{"formula": "MgCo6Si4Ge2", "sg": "P3m1", "case": "+1% biaxial strain in the (0001) plane", "xc": "PBEsol", "strain normal to the (0001) plane [%]": -0.387}
{"formula": "trigonal TiPtS2Se2", "sg": "P-3m1, No. 164", "case": "on the lattice of SnPtS2Se2", "xc": "rev-vdW-DF2", "remark": "doubtful", "density of states within about 0.2 eV of the Fermi level [states/eV per atom]": 0.192}
{"formula": "cubic Zn6WO8", "sg": "Fm-3m, No. 225", "xc": "PBE+U", "remark": "doubtful", "lowest optical phonon at the zone centre (negative if imaginary) [cm⁻¹]": 41.00}
{"formula": "rhombohedral FeAg", "sg": "R-3m, No. 166", "xc": "LDA", "net magnetic moment [μB per atom]": 1.38}
{"formula": "RbVF3", "sg": "Pm-3m", "xc": "MACE-MPA-0 (machine-learned potential)", "shear modulus (Hill average) [GPa]": 40.22, "Young's modulus (Hill average) [GPa]": 100.4, "Poisson's ratio (Hill average)": 0.248, "longitudinal speed of sound in a polycrystal [km/s]": 5.392, "transverse speed of sound in a polycrystal [km/s]": 3.122, "elastic Debye temperature [K]": 413.2}
{"formula": "NbTeF2", "sg": "P4/mmm", "xc": "PBEsol", "density of states within about 0.2 eV of the Fermi level [states/eV per atom]": 0.565, "mean Fermi velocity [10⁵ m/s]": 4.666}
{"formula": "cubic VCoSi", "sg": "F-43m, No. 216", "case": "-3% biaxial strain in the (001) plane", "xc": "WC", "mean electron effective mass [electron masses]": 0.21}
{"formula": "AlBNP", "sg": "P3m1", "xc": "rev-vdW-DF2", "lattice constant a [Å]": 2.586, "lattice constant c [Å]": 9.061, "density [g/cm³]": 2.620, "mean distance to the nearest neighbour [Å]": 2.039}
{"formula": "cubic Ce3Ga", "sg": "Pm-3m, No. 221", "case": "at 2 GPa", "xc": "PBE+SOC", "density of states within about 0.2 eV of the Fermi level [states/eV per atom]": 2.738, "mean Fermi velocity [10⁵ m/s]": 1.476}
{"formula": "orthorhombic GeSi2", "sg": "Imm2, No. 44", "case": "-0.8% biaxial strain in the (001) plane", "xc": "r²SCAN", "energy relative to the unstrained cell [meV/atom]": 1.519, "mean in-plane stress, positive in tension [GPa]": -1.392}
{"formula": "GeSi5", "sg": "P3m1", "xc": "WC", "formation energy [eV per atom]": 0.01}
{"formula": "tetragonal HfGeSi2O8", "sg": "I-4m2, No. 119", "xc": "PBE", "lattice constant a [Å]": 6.445, "lattice constant c [Å]": 6.032, "density [g/cm³]": 5.769, "mean distance to the nearest neighbour [Å]": 1.710}